{"compound": "amorphous InGaZnO4 quenched at 3 K/ps", "system": "O atom (bonded to 2 In and 1 Zn; 2.95 Å from the defect) at an O vacancy holding two H (charge 0; as two H on metals; the missing O was bonded to 1 In, 1 Ga and 2 Zn; nearest metals Ga at 1.9 Å, Zn at 2.2 Å, In at 2.4 Å, Zn at 2.5 Å and Ga at 3.5 Å)", "method": "LAK on r2SCAN geometries", "remark": "such values missed their lab check; a learned potential made the glass", "quadrupole coupling C_Q of ¹⁷O [MHz]": 5.26}